First-principles data

HSE06 gives AgCuI₂ (P-4m2, #115) (remark: doubtful: it includes the strain energy of another functional's geometry) a ΔH_mix relative to CuI (F-43m) and AgI (F-43m) of 8.225 meV/atom.

vdW-DF gives Cu3AgI4 (P-43m) a ΔH_mix relative to CuI (F-43m) and AgI (F-43m) of 6.376 meV/atom.